rhombohedral ordered K₀.₅Li₀.₅CaCl₃ (space group R3); r2SCAN+rVV10; calculated least direct gap 6.28 eV
MnCoB (space group Fmmm); DFT (r2SCAN); magnetic moment 0.63 μB per atom
orthorhombic Hf₂Rh₃Ti (space group Immm); DFT (r2SCAN); field gradient Vzz (Hf) 7.79 ×10²¹ V/m²; field gradient's asymmetry (Hf) 0.64; quadrupole coupling size (Hf) 635 MHz; highest NQR line (Hf) 130 MHz; field gradient Vzz (Ti) -1.84 ×10²¹ V/m²; field gradient's asymmetry (Ti) 0.87
cubic CaSn₃ (space group Pm3̄m); DFT (r2SCAN); formation energy -0.36 eV per atom; vs observed: formation enthalpy -180 kJ/mol
tetragonal GeScZr (space group P4/nmm); DFT (r2SCAN); mean interband ε2 from 800 to 2500 nm 27
orthorhombic Rh₂Sb₂ScV (space group Pmn2₁); DFT (r2SCAN); magnetic moment 0.00 μB per atom
orthorhombic HSe₅Sr₂U (space group Cmc2₁); r2SCAN+rVV10; calculated least direct gap 0.91 eV; calculated band gap with spin-orbit coupling 0.69 eV
monoclinic CrFe₅Ni₆ (space group C2/m); DFT (r2SCAN); magnetic moment 1.24 μB per atom